Q: What does r²SCAN+rVV10 give for monoclinic Li2SnBr4 (space group C2/m, no. 12)?
A: The calculated minimum direct band gap with spin-orbit coupling is 2.62 eV.

Experiment gives AgInTe2 (I-42d) a smallest direct gap of 1.12 eV (300 K, absorption).
Task: estimate the r²SCAN+rVV10 result for AgInTe2 (space group Pna21).
Answer: calculated minimum direct band gap with spin-orbit coupling 0.45 eV

Task: estimate the DFT-r2SCAN result for TlCrO4Br (space group C2/m).
Answer: calculated minimum direct band gap with spin-orbit coupling 1.79 eV

Q: What does r²SCAN+rVV10 give for Hg3GaAsSCl4 (space group P63mc)?
A: The calculated minimum direct band gap with spin-orbit coupling is 3.33 eV.

Q: What does DFT-r2SCAN give for monoclinic Na3Li2ReO6 (space group C2/m, no. 12)?
A: The calculated minimum direct band gap with spin-orbit coupling is 2.67 eV.

Q: What does r²SCAN+rVV10 give for monoclinic C2H5N9Te (space group P21/c, no. 14)?
A: The calculated minimum direct band gap with spin-orbit coupling is 2.76 eV.

Task: estimate the DFT-r2SCAN result for orthorhombic Li2TlF5 (space group Cmcm, no. 63).
Answer: calculated minimum direct band gap with spin-orbit coupling 3.60 eV

Task: estimate the r²SCAN+rVV10 result for monoclinic Li3Pb2PaSe6 (space group C2/m, no. 12).
Answer: calculated minimum direct band gap with spin-orbit coupling 1.11 eV